Compound & Space group & Case & experiment & Theory & Result \\
\hline
CdZnS₂ & P6₃mc, hexagonal & - & - & WC & V/N 21.9 A^3/atom \\
chalcopyrite ZnSiP₂ & - & -1% biaxial strain in the (100) plane & unstrained ZnSiP2 (I-42d): smallest direct gap = 2.96 eV (298 K) & PBEsol+D3 & theoretical lowest direct bandgap 1.121 eV \\
Y₂SeH₄ & R-3m, rhombohedral & - & - & r²SCAN & mh* (harmonic average over directions) 0.149 m0 \\
Pd₂InGa & Fm-3m, cubic & - & - & SevenNet-0 (machine-learned potential) & frequency of the lowest Γ-point optical mode (negative values denote imaginary frequencies) 51.76 cm^-1 \\